LaTlInYSe4 in P2/m
functional: PBEsol
mean atomic volume: 28.9 Å³/atom

TaOsAgO6 in P312
functional: r2SCAN
mean atomic volume: 12.6 Å³/atom